Calculated properties

Within r²SCAN, Ti7N8 (P-43m) is found to have a cell volume per atom of 10.0 Å^3/atom. Within optB86b-vdW, Er2GeI2 (R-3m) is found to have a cell volume per atom of 31.2 Å^3/atom. Within r²SCAN+rVV10, Ti4Ge4Sb3Te (P4/nmm) is found to have a cell volume per atom of 19.1 Å^3/atom. Zr2Ti2N3 (R-3m) was studied in r²SCAN, where its cell volume per atom equals 12.3 Å^3/atom.